First-principles data

With HSE06 on r2SCAN geometries, we obtain for an O atom (bonded to 3 In and 1 Zn; 2.84 Å from the defect) at an O vacancy (charge +2; the missing O was bonded to 1 In and 2 Zn; nearest metals Zn at 2.2 Å, In at 2.6 Å, Zn at 2.9 Å, Zn at 3.2 Å and In at 3.2 Å) in a-In–Ga–Zn–O with cation ratio In:Ga:Zn = 3:1:2 (remark: such values missed their lab check; a learned potential made the glass) a C_Q(¹⁷O) of 3.56 MHz. With a mean-field microkinetic model on optB88-vdW//rev-vdW-DF2 (worse than guessing on published processes), we obtain for thermal ALD of Ru on Ru(0001) from RuCl4, then N2H4 (doses: 10 Pa for 2 s then 100 Pa for 10 s, with 5 s purges) (remark: this model missed its lab check; depends on steps whose barriers are unknown; no growth of Ru; that may be false, as this functional puts deposition too far uphill) a net Ru gain per ALD cycle at a substrate temperature of 100 °C of 0.00 atoms/nm² and a net Ru gain per ALD cycle at a substrate temperature of 200 °C of 0.092 atoms/nm². With r²SCAN, we obtain for ZrO2 (polar orthorhombic Pca2₁) doped with Sc on 6.25% of the cation sublattice and charge-balanced by vacancies on 1.56% of O sites ((111) film, +1% biaxial strain, Zr30Sc2O63 SQS cell, single domain, axis 1 = long axis, axis 3 ∥ P (fluorite reference)) (remark: not checked against measurements) an effective d33 of a film clamped by its substrate, along the film normal of -0.60 pm/V. With r2SCAN+rVV10, we obtain for the reaction [C4H10O3P]* + Ru(tmm)(CO)3 → [C4H10O3P]Ru(tmm)(CO)2* + CO (Ru(tmm)(CO)3 = tricarbonyl(trimethylenemethane)ruthenium) at a full inhibitor layer of butylphosphonic acid (bound by BuPO3H2 + OH* → PC4H10O3* + H2O; 1.4 per nm²), less one molecule per cell, on model native oxide of W: a-WO3, 4.1 OH nm⁻² (slab cell with a surface area of 1.46 nm²) (remark: an unconfirmed saddle; one patch of a glass that a learned potential made) a q_Bader of the reacting O atom at the transition state of -1.52 e, a q_Bader of the reacting Ru atom at the transition state of 0.88 e and a q_Bader of the reacting C atom at the transition state of 1.11 e. With r2SCAN+rVV10, we obtain for one Ni atom on free-standing pristine graphene, at 4% biaxial tension (where it lands) (remark: this method missed its lab check) a distance from the sheet's mid-plane of 1.44 Å. With transition-state theory on r2SCAN+rVV10, we obtain for tetrakis(ethylmethylamido)hafnium adsorbed on a full inhibitor layer of (dimethylamino)trimethylsilane (bound by SiMe3(NMe2) + H* → SiC3H9* + C2H7N; 2.8 per nm²), less one molecule per cell, on amorphous SiO2 surface with an OH density of 4.1 nm⁻² (slab cell with a surface area of 1.45 nm²) (remark: not checked against measurements; one patch of a glass that a learned potential made; the slab has a lower form; with estimated vibrations) a log10(k_des/s⁻¹) for molecular desorption at 150 °C of 12.0. With ωB97M-V, we obtain for the gas-phase reaction AlBr3 + H2S → AlBr2(SH) + HBr (remark: not checked against measurements; the saddle lies below the separated products; the barrier from the reactants' complex may be much higher) a HTS − ΣH(separated reactants) at 298 K, one step of 18.2 kJ mol⁻¹, a one-step free-energy barrier at T = 298 K and p = 1 bar, measured from the isolated reactants of 60 kJ mol⁻¹, a one-step free-energy barrier at T = 500 K and p = 1 bar, measured from the isolated reactants of 90 kJ mol⁻¹, a one-step free-energy barrier at T = 700 K and p = 1 bar, measured from the isolated reactants of 119 kJ mol⁻¹ and an Eyring activation entropy of one step at 298 K and 1 bar, with separated reactants as reference of -142 J/(mol K). Calculations on tetragonal P42/nmc Hf0.5Zr0.5O2 with Be substituting 3.12% of the cation sites and charge-compensating vacancies on 1.56% of the O sites (σ = 0, single SQS configuration, Zr16Hf15BeO63) with r²SCAN (remark: the same calculation in r2SCAN+rVV10 missed its lab check) yield an energy relative to the polar orthorhombic Pca2_1 phase of 20.6 meV per formula unit. With scalar-relativistic ωB97M-V, we obtain for an isolated neutral Mo–Tl atom pair (lowest-energy state found, separate α and β spatial orbitals) (remark: unlike r2SCAN's) a net number of unpaired spins at a separation of 1.5 Å of 1 and a net number of unpaired spins at a separation of 2 Å of 3. Calculations on the reaction Ti(N(CH3)2)(NH3)* → Ti(N(CH3)2)(NH2)* + H* on N/Ti-terminated TiN(100) with RPBE//rev-vdW-DF2 (remark: this method puts whole depositions too far uphill) yield a reaction energy with each species adsorbed separately of -0.69 eV. Calculations on isolated Ag atom on defective free-standing ML InSe (one V_Se, upper face) with RPBE on r2SCAN+rVV10 geometries (remark: the same calculation in r2SCAN+rVV10 missed its lab check) yield a depth of the deepest binding site below the free-atom energy (positive if bound) of 0.98 eV, a transition-state energy relative to the isolated atom, for passage through the sheet of 0.40 eV, a lowest-energy-site energy with respect to an adatom on the pristine monolayer of -0.73 eV and an energy of the penetration transition state referenced to the adatom on the pristine sheet of 0.65 eV. With LDA, we obtain for wurtzite-structure Al0.75Sc0.25N with 16.7% of its cation sites occupied by Y (uniform switching path through layered-hexagonal, (0001) film, ε_biax = +2%, one quasirandom Al28Sc12Y8N48 cell) (remark: the same calculation in r2SCAN+rVV10 missed its lab check; real films switch at far lower fields) an intrinsic coercive field from the maximum slope of the switching path, forward of 11.5 MV/cm and an intrinsic coercive field from the maximum slope of the switching path, backward of 12.0 MV/cm. With r2SCAN+rVV10, we obtain for a shorted capacitor of polar (Pca21) Hf0.5Zr0.5O2 (001) between Mo(110) electrodes (10 cation planes thick, ordered alloy, bcc Mo strained to fit the film, abrupt single-domain model, polarization counted from cubic fluorite) (remark: this method missed its lab check; includes any change in the interface's bonding) a ΔφBn on switching P from pointing toward the electrode to pointing away from it of 0.19 eV, an n-type SBH difference between polarization states (away from minus toward the electrode, scaled to large film thickness) of 0.20 eV and an effective screening length of the metal–ferroelectric interface of 0.016 Å. Calculations on the reaction Co* + 2 Cl* + 2 NMe3(g) → Co vacancy + CoCl2(NMe3)2(g) at a top Co atom (originally bonded to 5 Cl) on CoCl2(10-14) (1.49 nm² cell) with ωB97M-V//r2SCAN+rVV10 (remark: not checked against measurements) yield an overall reaction energy, normalised to the number of atoms removed of 0.40 eV. Calculations on the gas-phase dissociation BMe(NH2)⁺ → B(NH2) + CH3⁺ with ωB97M-V//ωB97X-D3(BJ) (remark: not checked against measurements) yield a dissociation energy at 0 K of 6.66 eV. Calculations on a Hf atom (bonded to 6 O at 1.93 to 2.79 Å; 2.5 Å from the defect's centre; 1.1 Å into the amorphous HfO2 from the interface) at an O vacancy (charge +2; 1.0 Å into the amorphous Al2O3 from the interface) in a stack of a-HfO2-coated a-Al2O3 with r2SCAN ΔSCF on HSE06 geometries (remark: atoms' shifts narrowly missed their lab check; one small model of the interface; includes a wider rearrangement of the stack; the frozen core made Hf's shifts 21% too large in test molecules) yield a Hf 4f BE shift (reference: mean peak position inside the amorphous HfO2, defect absent) of 0.42 eV. With r2SCAN on r2SCAN+rVV10 geometries, we obtain for a surface Mo atom (bonded to 10 Mo, and to N and C of the adsorbate; 0.1 Å above the adsorbate-free surface's top heavy atom) beside intact adsorbed 1,2,4-triazole on clean Mo(110) (at a coverage of 0.89/nm²) a ground-state QTAIM charge of Mo of 0.35 e and a Bader charge on Mo in the core-hole state, including the charge of the hole of -0.10 e. With r2SCAN+rVV10, we obtain for (Y, F)-codoped HfO2 in the antipolar Pbca structure (6.25% cation and 3.12% anion substitution, respectively) (σ = 0, single SQS configuration, Hf30Y2O62F2) an effective coordination number (ECN) of Y of 7.0, a mean Y bond length of 2.248 Å, an effective coordination number (ECN) of Hf of 6.8, a mean Hf bond length of 2.135 Å, an effective coordination number (ECN) of O of 3.4 and a mean O bond length of 2.136 Å. With scalar-relativistic r2SCAN, we obtain for an isolated pair of neutral Kr and Mo atoms (lowest electronic state found, positive if the Mo end is positive) a dipole moment μ at an interatomic distance of 3.5 Å of -0.70 D. Calculations on the ionizing collision of an electron with a free SbClBr2 molecule producing SbBr2 + Cl⁺ + 2e with B2GP-PLYP-D3(BJ)//ωB97X-D3(BJ) (remark: not checked against measurements) yield a thermochemical reaction threshold ΔE(0 K) of 16.14 eV. Calculations on interstitial C in HfO2 in Pca21 (in the growth that favours it most, with chemical potentials relative to the elements of 0 eV for C) with r2SCAN with HSE06 band edges (remark: a lower state may be missing; not checked against measurements) yield an E_form at the VBM (q = +3) of -2.41 eV, an E_form at the VBM (q = +2) of -0.19 eV, an E_form at the VBM (q = +1) of 2.89 eV, an E_form at the VBM (q = 0) of 6.11 eV, an E_form at the VBM (q = -1) of 9.66 eV and an E_form at the VBM (q = -2) of 13.47 eV. With binary-encounter-Bethe (BEB) theory on Hartree-Fock orbitals with an ωB97M-V threshold, we obtain for gaseous FeBr2(CO)4 (name: dibromotetracarbonyliron) (remark: not checked against measurements; Hartree-Fock's electronic state may differ from DFT's) a total electron-impact ionization cross section at 10 eV of 0.744 Å², a total electron-impact ionization cross section at 12 eV of 2.40 Å², a total electron-impact ionization cross section at 15 eV of 5.05 Å², a total electron-impact ionization cross section at 20 eV of 8.61 Å², a total electron-impact ionization cross section at 30 eV of 14.7 Å² and a total electron-impact ionization cross section at 50 eV of 20.0 Å². Calculations on Si on Ru's site in RuAl in Pm-3m with r²SCAN yield a net Bader charge of silicon of -0.90 e, a magnetic moment on the Si atom of 0.0 μB, a relaxation volume of 1.0 Å³, a nearest Si–Al separation of 2.71 Å and a nearest Si–Ru separation of 2.87 Å. Calculations on HNMe2 adsorbed on fluorinated monoclinic ZrO2(-111), with 18.0 F per nm² (coverage 0.75 per nm², intact) with ωB97M-V//r2SCAN+rVV10 (remark: not checked against measurements; the surface is metastable, as it has a lower form; a bond of the surface opens) yield an adsorption energy, negative when adsorption is favourable of -1.44 eV. Calculations on a Zn atom (in C2H5Zn; bonded to C, and to 3 Cu of the surface) of reacted ZnEt2 (split into C2H5Zn (on Cu) and C2H5 (on Cu)) on clean Cu(111) (at a coverage of 0.67/nm²) with RPBE ΔSCF on r2SCAN+rVV10 geometries (remark: not checked against measurements; other products may be lower) yield a core-level Zn 2p3/2 binding-energy shift (relative to Zn bonded to 2 C in gaseous ZnEt2, after adding the adsorbate-free surface's work function) of -2.37 eV. With r2SCAN+rVV10, we obtain for Al(110) slab, initially bare, with S surface coverage of 6.7 atoms per square nanometre (A = 0.90 nm² per surface cell) (remark: a rebuilt layer, which a real surface needn't reach; this method missed its lab check on level shifts) an electron work function of 4.31 eV and a modification-induced work function change, ΔΦ of 0.14 eV. Calculations on a surface O atom (bonded to H and 2 Al; accepting an H bond from O, donating an H bond to Cl, donating an H bond to O; 2.5 Å below the adsorbate-free surface's top heavy atom) beside reacted ClF3 (split into ClFO (with O from the slab, with no bond to the surface) and 2 × F (on Al)) on OH-terminated amorphous Al2O3 (7.2 OH nm⁻²) (at a coverage of 0.90/nm²) with HSE06 ΔSCF on r2SCAN+rVV10 geometries (remark: its lab check passed, but had no case like this; one small patch, and a learned potential made the glass; the surface is metastable, as it has a lower form; other products may be lower) yield an O 1s core-electron binding energy (CEBE) from the adsorbate-free substrate's vacuum level on a scale anchored to one measured line of 538.24 eV and an O 1s BE shift from the substrate signal of 2.25 eV. With HSE06, we obtain for Hg replacing Ga in monoclinic indium gallium zinc oxide InGaZnO4 in #10 (cation-ordered cell, minimum-energy defect configuration for every charge state) (remark: not checked against measurements) a P_min (q = -1, EF at VBM), lowest principal value of the elastic dipole tensor Pij (P > 0 for expansion) of 11.4 eV, an intermediate principal double-force moment of the defect (elastic dipole, positive = expansive), charge -1, Fermi level at the top of the valence band of 14.2 eV and a maximum eigenvalue of the elastic dipole tensor Pij for q = -1 and EF = E_VBM (positive = expansive) of 17.3 eV. Calculations on a Zn atom (bonded to 4 O; to 5 O without the defect; 3.66 Å from the defect) at an O vacancy holding one H (charge -1; as H on metal; the missing O was bonded to 1 In, 1 Ga and 2 Zn; nearest metals Zn at 1.9 Å, Ga at 1.9 Å, In at 2.2 Å, Zn at 2.3 Å and Zn at 3.4 Å) in a-In–Ga–Zn–O with cation ratio In:Ga:Zn = 5:1:6 with r²SCAN (remark: such values missed their lab check; a learned potential made the glass; it may ionize in a larger cell; metals trap two of the electrons, and in HSE06 such forms are almost never as stable as charge +1) yield an electric quadrupole interaction constant C_Q(⁶⁷Zn) of 16.4 MHz and an EFG tensor asymmetry of 0.68. Calculations on Ag migration by the interstitial mechanism in NiSi in Pnma (axes b < a < c) with RPBE on r2SCAN geometries (remark: not checked against measurements) yield a migration barrier Em (∥ [010]) of 2.05 eV, a migration barrier within the (100) plane of 2.22 eV, a barrier to long-range 3D migration of 2.32 eV and an E_sol of Ag at the highest saddle point (μ_Ag = E_bulk) of 4.65 eV. Calculations on the gas-phase ion-pair formation e⁻ + LaCl2(OMe) → LaCl(OMe)⁺ + Cl⁻ + e⁻ with PBE0-D3(BJ)//ωB97X-D3(BJ) (remark: not checked against measurements) yield a thermochemical reaction threshold ΔE(0 K) of 7.04 eV. Calculations on gaseous WF2Cl (name: chlorodifluorotungsten) with ωB97X-D3(BJ) yield a q_Hirshfeld(W) of 0.60 e, a Hirshfeld charge on each F atom of -0.22 e, a q_Hirshfeld(Cl) of -0.16 e, a Hirshfeld ρs(W) of 2.70, a Hirshfeld atomic spin population of each F of 0.09 and a Hirshfeld ρs(Cl) of 0.12.